Computed values

AuCuF6 [P21/c] / HISS (remark: doubtful) / reciprocal of the direction-averaged inverse hole effective mass: 0.238 m_0
orthorhombic beryllium silicon nitride [Pna21], Te atom occupying a Be lattice site, 1 out of 8 / DFT-PBEsol / substitution energy E_sub: 10.0 eV
Y4CNO2 [I4/mmm], neutral Y vacancy (next to 1 C, 1 N and 4 O), 32-atom cell / rSCAN / mean density of states in a window of roughly ±0.4 eV centred on EF: 0.109 states/eV per atom
PdAuIn [R-3m], (11-20) surface, 8.8 Å film / rev-vdW-DF2 / mean density of states in a window of roughly ±0.2 eV centred on EF: 0.352 states/eV per atom
As2In6PSb3 [Cm], neutral As vacancy (site 2 of 2), simulation box of 24 atoms / DFT (r2SCAN) / avg. 1NN radial relaxation around the defect (+ outward, − inward): -0.156 Å / largest atomic shift in the host crystal: 0.927 Å
Al2LaPt3 [P6/mmm], neutral La vacancy, supercell size: 36 atoms, reference: pure elements / DFT-PBEsol / formation enthalpy: 2.9 eV
As2EuRu2, (101) thin film, thickness t ≈ 8 Å / DFT-PBEsol / a-axis lattice constant: 4.154 Å / unit cell dimension b: 11.18 Å / mean nearest-neighbor separation: 2.525 Å / vertical distance between the top and bottom atoms: 6.771 Å
MgCd3Zn2Se6 [Cm], S substituting for Se (site 4 of 6), 1 in 18 / HSE03 / calculated width of the largest electronic gap close to EF: 1.846 eV / calculated E_gap (HOMO-LUMO): 1.846 eV
Mo7W5 [P2/m], neutral Mo vacancy (site 3 of 4), supercell size: 24 atoms, chemical potential limit: Mo-rich / DFT-PBEsol / formation enthalpy: 3.3 eV
Bi3PS3 [P21/m], neutral P vacancy, supercell size: 28 atoms, reference: pure elements / r2SCAN-L (remark: doubtful: it includes the strain energy of another functional's geometry) / formation enthalpy: 1.3 eV
Mg3Y4Bi [R-3m], (10-10) surface, 7.7 Å film / DFT-PBEsol / mean density of states in a window of roughly ±0.2 eV centred on EF: 1.171 states/eV per atom
Co2Ga2Hf2IrRh [P-4m2] / DFT-PBEsol / mean density of states in a window of roughly ±0.4 eV centred on EF: 0.532 states/eV per atom / spin polarization P close to the Fermi level: 16.06 % / highest spin magnetic moment among all atomic sites: 0.872 μ_B / energy relative to the composition-weighted average of HfRhCoGa and HfIrCoGa in their F-43m forms: -0.437 meV per atom